Simulation summary

Within PBEsol, a (100)-oriented TiZrGe$_{2}$Si$_{2}$ surface [C2, #5] (4.4 Å thick film) is found to have a specific surface energy of 1.49 J m⁻².